Calculations on Re on Mg's site in MgO (Fm-3m) (charge +2, spin 3/2, about Oh symmetry) with r²SCAN on HSE06 geometries yield a spin population summed over all Mg atoms of 0.04 electrons, a spin population summed over all O atoms of 0.77 electrons and a spin population summed over all Re atoms of 2.19 electrons.
With r²SCAN+rVV10, we obtain for tetragonal (P4mm) PbTiO$_{3}$(001) sandwiched between short-circuited Pt(001) electrodes (thickness 17 cation planes, PbO termination, fcc Pt electrodes matched to the film, ideal abrupt single-domain, top-interface outermost cation layer fully replaced by Ba, P away from the top interface, planes counted from the top interface (the one P points away from)) (remark: not checked against measurements) an average atoms-in-molecules (AIM) charge per cation in cation layer 1 of 1.54 e, an average atoms-in-molecules (AIM) charge per cation in cation layer 2 of 2.25 e, an average atoms-in-molecules (AIM) charge per cation in cation layer 3 of 1.43 e, an average atoms-in-molecules (AIM) charge per cation in cation layer 4 of 2.29 e, an average atoms-in-molecules (AIM) charge per cation in cation layer 5 of 1.43 e and an average atoms-in-molecules (AIM) charge per cation in cation layer 6 of 2.29 e.
Calculations on Zr replacing W at a ⟨100⟩ dislocation of edge character in cubic W (No. 229) (b = ⟨100⟩, line direction ⟨011⟩, slip plane (011), defect spacing of 8.9 Å along the line) with RPBE on PBEsol geometries (remark: the same calculation in r2SCAN missed its lab check) yield a segregation energy to the dislocation, sign chosen so that positive means attraction of 1.42 eV.
Calculations on a freestanding 0.58-nm-diameter nanowire oriented along the [2$\bar{1}$$\bar{1}$0] direction of trigonal Pd$_{2}$Al$_{3}$ (No. 164) (wire stoichiometry Al$_{4}$Pd$_{3}$, 7 atoms in the 1D unit cell) with RPBE on rescaled r²SCAN geometries (remark: not checked against measurements) yield an excess energy with respect to bulk at 0 K with metallic palladium as the reference for surplus atoms of 0.879 eV/atom and a 0 K surface excess energy per nominal area with a metallic Pd reservoir for off-stoichiometric atoms of 1.25 J m-2.